Computed values

[a mean-field microkinetic model on rev-vdW-DF2 (worse than guessing on published processes)] two-step (AB) thermal ALD of Rh on single-crystal Rh(100), A = Rh(CH2CHCH2)3, B = H2, doses: 10 Pa for 2 s then 100 Pa for 10 s, with 5 s purges (remark: this model missed its lab check; the precursor already loosens a ligand as it lands; the model has no sink for the precursor's carbon, so any that stays limits growth; no sign that the precursor is stable; saturation is unsure, as dense layers rebuild the surface; rests on which adsorbates are assumed to crowd each other; the precursor may go on decomposing, so the real window may end far lower; the film may be impure; the window has gaps): T_max of the ALD window (temperature scan from 50 to 400 °C) = 400 °C